Calculated properties

ordered Hf0.5Zr0.375Ti0.125 [Pmn2_1, no. 31], Sc at the Zr position (site 1 of 2), sublattice concentration 1/12 | r²SCAN | substitution energy: -0.07 eV